{"compound": "5-atom Ru cluster on TiN(111) capped by 1 ML NH occupying the N sites of the following layer", "method": "r2SCAN+rVV10", "remark": "an idealized termination; this method missed its lab check; reactions weren't searched for, so a lower one may exist", "energy of a surface-bond-breaking form relative to the ground-state intact form [eV]": -1.88}